First-principles data

- (100)-oriented tetragonal CaBe2Ge2 surface in P4/nmm, No. 129, 3.9 Å film: WC (remark: doubtful) D(E) averaged from about 0.2 eV below to about 0.2 eV above EF 0.371 states/eV per atom
- (010)-oriented monoclinic HfTiO4 surface in P21/m, No. 11, 7.3 Å film: SCAN (remark: doubtful: the cells may differ in a second way, such as a distortion that only some of them made, so their differences needn't come from the stated change) electron affinity 3.94 eV
- cubic Ga16As15S in I-43m, No. 217: PBEsol a 11.40 angstrom
- orthorhombic Ta2NbWMo2 in Cmm2, No. 35: PBEsol volume 16.4 A^3/atom